| Formula | Symmetry | Theory | Result |
|---|---|---|---|
| ordered Cs0.75Rb0.25Te | Pm | DFT (r2SCAN) | mean Cs–neighbor distance (11 nearest neighbors) 3.975 Å; mean Rb–neighbor distance (11 nearest neighbors) 3.937 Å |
| Cs2HfCl2I4 | C2/m | DFT (r2SCAN) | mean Cs–neighbor distance (11 nearest neighbors) 4.014 Å |